half-Heusler LaPtBi in F-43m, neutral Bi interstitial, 24-atom cell by DFT-PBE -> maximum change in position of a host atom 0.127 Å
In2Ga3AlSb5As in No. 8 by PET-OMat-S (machine-learned potential) -> shear modulus (VRH average) 24.38 GPa, E_Hill 61.47 GPa, largest normal-mode wavenumber at the simulation cell's Brillouin-zone center 304.6 cm⁻¹, ΔE_mix vs. Cm In2Ga3AlAs6 and Cm In2Ga3AlSb6 12.88 meV per atom
Ba2RuSnO6 in Fm-3m by MACE-MPA-0 (machine-learned potential) -> bulk modulus B0 129 GPa
Cu3Al4 in No. 12, neutral vacancy on the Al sublattice (next to 7 Al and 5 Cu), supercell of 35 atoms, under aluminum-rich conditions by DFT-PBE -> energy of formation 0.56 eV
V3B4(100) surface in No. 71, film 5.9 angstroms in thickness by PET-MAD-S 1.6 (machine-learned potential) -> surface energy γ 4.06 J/m2
Si4CGe3 in No. 160 by WC -> electronic density of states near the Fermi level (within about 0.4 eV) 0.078 states/eV per atom
Sn2Ge2Se3S, sheet by DFT-PBEsol (remark: doubtful) -> electron affinity (EA) 3.93 eV
RuIn3 in P42/mnm, (001) surface, 10.9 Å film by DFT-r2SCAN -> work function 4.36 eV
FeNiB2 in No. 31 by RPBE (remark: doubtful: it includes the strain energy of another functional's geometry) -> E_f -0.29 eV/atom
AuTlI4 in P21/c, sheet, 1 layer by HSEsol -> electron affinity (EA) 5.26 eV
rhombohedral Al4C3 in R-3m, Ge substituting for Al (site 2 of 2), 1 in 16 by DFT-PBE -> computed largest gap near EF 0.769 eV, computed energy gap between occupied and unoccupied states 0.000 eV [measured: undoped Al4C3 (R-3m): band gap 3.0 eV (approximate value)]
Fe2CoO3(001) surface in No. 139, film 12.6 angstroms in thickness by DFT-PBE -> work function 3.75 eV